PBEsol predicts that InAl₂BN₄ (space group #111) (external pressure of 10 GPa) has a softest optical mode frequency at q = 0 (negative if unstable) of 208.2 cm-1, an average lattice thermal conductivity at room temperature of 68.00 W/m-K, a κL perpendicular to c at room temperature of 71.26 W/m-K, a lattice thermal conductivity κL along c at room temperature of 61.47 W/m-K and a mean κ_lat of the monoisotopic crystal at room temperature of 68.78 W/m-K.

PET-MAD-S 1.6 (machine-learned potential) gives Mg₂HfZrAu₄ (space group #123) a softest optical mode frequency at q = 0 (negative if unstable) of -35.16 cm-1.

PBEsol predicts that Mg2CdZnTe4 (space group P-4m2) (at 3 GPa) has a softest optical mode frequency at q = 0 (negative if unstable) of 21.29 cm-1, a direction-averaged optical dielectric constant of 7.097 and a n∞ (orientational average) of 2.664.

PBEsol predicts that Ti₄C₂AsSe (space group #187) has a softest optical mode frequency at q = 0 (negative if unstable) of 129.3 cm-1, a phonon contribution to the basal-plane electrical resistivity at room temperature of 30.25 μΩ-cm, a phonon-limited resistivity along the c axis at room temperature of 41.80 μΩ-cm, an e-ph coupling constant of 0.336 and an electron mean free path at room temperature of 6.401 nm.